{"compound": "Ca3Zn", "space_group": "Cmcm", "system": "neutral Ca vacancy (6-fold site), 24-atom cell", "method": "WC", "density of states within about 0.4 eV of the Fermi level [states/eV per atom]": 1.011}
{"compound": "La9In3O2", "space_group": "P-3m1", "system": "Sn replacing In (Sn_In) (site 2 of 2), substituted fraction x = 1/6", "method": "PBEsol", "density of states within about 0.4 eV of the Fermi level [states/eV per atom]": 1.018}